crystal  space group  system  theory  remark  result
MgZn2O3  P3m1, No. 156  -0.75% biaxial strain in the (0001) plane  vdW-DF-cx  -  energy relative to the unstrained cell 1.179 meV/atom; mean in-plane stress, positive in tension -2.080 GPa
MoNbCN  Pm, No. 6  -  GGA-PBE  -  density of states within about 0.2 eV of the Fermi level 0.502 states/eV per atom
GaAl2BP4  Pmm2, No. 25  -  GGA-PBEsol  without LO-TO splitting  highest zone-center phonon 631 cm⁻¹
MgZn2Se3  P3m1  -  GGA-PBEsol  -  lowest optical phonon at the zone centre (negative if imaginary) 43.14 cm⁻¹; mean electronic relative permittivity 6.465; long-wavelength refractive index (mean over directions) 2.543